Simulation summary

* Zn₇MgS₅Se₃ in P3m1, #156, P_{S} (site 5 of 5), sublattice concentration 1/15: r2SCAN substitution energy 2.86 eV
* BaUSi2O8 in Cmcm, neutral H interstitial, 24-atom cell, from the pure elements: MS1 (remark: doubtful: it includes the strain energy of another functional's geometry) defect formation enthalpy ΔHf 2.59 eV
* Ba2Au4Ga3Sn in C222, In substituting for Au (site 2 of 3), 1 in 12: HISS average DOS within approximately ±0.4 eV of the Fermi level 0.385 states/eV per atom
* Ga₃Cu₂NiZrSc₂ in Amm2, #38: HSE06 average volume per atom 16.0 Å^3/atom
* Ba-Sr-Pt compound BaSrPt in P3m1, #156, (11-20) surface, film thickness 8.8 Å: rev-vdW-DF2 (remark: doubtful: it includes the strain energy of another functional's geometry) specific surface energy 0.61 J/m^2
* Ru₂LaSi₂N (100) surface in I4/mmm, #139, film thickness 4.1 Å: SCAN+rVV10 E_vac − EF 4.29 eV
* Ga₄Ag₂As₂Se₃S in C2, #5: HSE06 theoretical band gap 0.90 eV
* H2CoO2 in P-3m1, sheet, 3 layers: r2SCAN total magnetic moment per atom 0.60 μB per atom
* BaBePH in P3m1, Cu substituting for Be, 1 in 9: r2SCAN+rVV10 (remark: doubtful: the moment doesn't fit the electron count, so bands are partly filled on this k-mesh) total magnetic moment per cell 0.500 μ_B, maximum local spin moment 0.122 μ_B
* stannite-type HgCu₂SiTe₄ (100) surface, film thickness 15.2 Å: HSE12 theoretical band gap 0.48 eV
* AsP₃ in R3, #146, Sb_{As}, sublattice concentration 1/18: r2SCAN theoretical largest energy gap near the Fermi level 1.250 eV, theoretical highest occupied to lowest unoccupied eigenvalue gap 1.250 eV
* Mg-Ga compound MgGa₁₂ in Im-3, #204, (001) surface, film thickness 11.6 Å: PBEsol average nearest-neighbor distance ⟨dNN⟩ 2.718 Å, geometric slab thickness excluding atomic radii 10.32 Å, shortest nearest-neighbor distance 2.576 Å
* BiAsSe3, neutral Se vacancy (next to 3 As) in a sheet, 45-atom cell: WC (remark: doubtful) E_vac − EF 4.38 eV
* Hg6As3PCl4 in P1: PET-OMat-S (machine-learned potential) (remark: doubtful: it includes the strain energy of another functional's geometry) enthalpy of mixing ΔH_mix from the P-1 end members Hg₃As₂Cl₂ and Hg₃P₂Cl₂ 2.243 meV per atom
* La₂ZnGe (lanthanum zinc germanide) in Fm-3m, #225, Zn_{La}⁰, 32-atom supercell, referenced to the pure elements: r2SCAN+D3(BJ) defect formation enthalpy ΔHf 1.36 eV
* V-Mo compound VMo₂ in I4/mmm, #139, (001) surface, film thickness 13.8 Å: HSE06 E_vac − EF 3.91 eV
* NaAsS2 in Cc, neutral Na vacancy, 32-atom cell: PBEsol (remark: doubtful: the moment doesn't fit the electron count, so bands are partly filled on this k-mesh) total magnetic moment per cell 0.819 μ_B, maximum local spin moment 0.083 μ_B
* Ba5SrLu4O10Te2 in I4mm: BEEF-vdW enthalpy of mixing ΔH_mix from the P4/mmm end members Sr₃Lu₂O₅Te and Ba₃Lu₂O₅Te -7.101 meV per atom
* Pd-Ag-Zn-In compound PdAgZnIn in F-43m, #216, Ni_{Zn}, sublattice concentration 1/8: r2SCAN unit-cell parameter a 6.418 Å, average distance from the dopant site to its 8 nearest neighbors 2.797 Å, relative change in mean atomic volume -0.777 %
* Co₂Ge (cobalt germanide) in P4/nmm, #129, (001) surface, film thickness 11.7 Å: rev-vdW-DF2 average DOS within approximately ±0.2 eV of the Fermi level 1.136 states/eV per atom, spin polarization near the Fermi level -63.52 %, maximum local spin moment 1.230 μ_B
* PtZr₂Si₂Ge (100) surface in Pmn2₁, #31, film thickness 4.0 Å: r2SCAN+SOC average DOS within approximately ±0.2 eV of the Fermi level 0.579 states/eV per atom
* Hf₅Ta₂C₇ (hafnium tantalum carbide) in P-1, #2, Hf_{Ta}⁰, 28-atom supercell, referenced to the pure elements: r2SCAN+D3(BJ)-ATM (remark: doubtful: it includes the strain energy of another functional's geometry) defect formation enthalpy ΔHf -0.72 eV
* Nb-Pd compound Nb₂Pd in Fmmm, #69: r2SCAN average DOS within approximately ±0.4 eV of the Fermi level 0.720 states/eV per atom
* InCrO2 in R-3m, (11-20) surface, 6.0 Å film: LDA spin polarization near the Fermi level 62.71 %, maximum local spin moment 2.901 μ_B
* In8Te3Se4S in P3m1, neutral S-on-Te antisite (site 2 of 3), 48-atom cell, from the pure elements: HSE06+D3(BJ) (remark: doubtful: it includes the strain energy of another functional's geometry) defect formation enthalpy ΔHf -0.67 eV
* TiSe₂O₆ in P2₁/c, #14: PBEsol E_f -1.61 eV per atom
* Na₃TaS₄ (sodium tantalum sulfide) in I-42m, #121: r2SCAN average volume per atom 28.1 Å^3/atom
* Fe2Pt9Zn in P4/mmm, neutral Pt-on-Zn antisite, 48-atom cell: PBEsol average DOS within approximately ±0.4 eV of the Fermi level 0.955 states/eV per atom, spin polarization near the Fermi level -21.68 %, maximum local spin moment 3.263 μ_B
* TiMo2NbSe8 in Pmm2: optB88-vdW average DOS within approximately ±0.4 eV of the Fermi level 0.608 states/eV per atom
* Mo₃WSe₃Te₅ in P1, #1, Br_{Te} (site 2 of 5), sublattice concentration 1/10: rVV10 (remark: doubtful: the cell isn't fully relaxed) total magnetic moment per cell 0.236 μ_B, maximum local spin moment 0.057 μ_B
* Zr-Ta-Mo compound ZrTa₅Mo₆ in Immm, #71, (001) surface, film thickness 6.8 Å: BLYP E_vac − EF 3.91 eV
* ordered Hf₁.₅Ti₀.₅Ru in Amm2, #38: MACE-MPA-0 (machine-learned potential) average volume per atom 17.8 Å^3/atom